Ti<sub>2</sub>TaWMo<sub>2</sub>Co<sub>2</sub> (Pmm2), superlattice period 2 + 2 by r2SCAN => magnetization M 0.34 μ_B/atom